Calculated properties

Calculations on SrLaCuSbO6 [#7] with r2SCAN shifted to the HSE06 gap yield a refractive index at 589 nm (at 51° from c) of 1.97, a refractive index at 589 nm (at 35° from a) of 2.04 and a refractive index at 589 nm (at 30° from b) of 2.05.

With r2SCAN+rVV10, we obtain for Li2BaPtCl8 [P-1] an electrons per atom (filled shells, Ba 5p) of 6.0, a band centre from the valence band top (filled shells, Ba 5p) of -11.50 eV, an electrons per atom (filled shells, Pt 5d) of 8.0, a band centre from the valence band top (filled shells, Pt 5d) of -3.73 eV, an electrons per atom (filled shells, Cl 3p) of 5.5 and a band centre from the valence band top (filled shells, Cl 3p) of -1.97 eV.

Calculations on Sc4Ru3Cu [P4/mmm] with r2SCAN yield an interband ε2 (3 eV) of 13 and an interband ε2 (5 eV) of 11.

With r2SCAN+U, we obtain for Mg14CoMnO16 [#47] a nearest neighbours (Mg–O) of 2.05 Å, a nearest neighbours (Co–O) of 2.08 Å and a nearest neighbours (Mn–O) of 2.11 Å.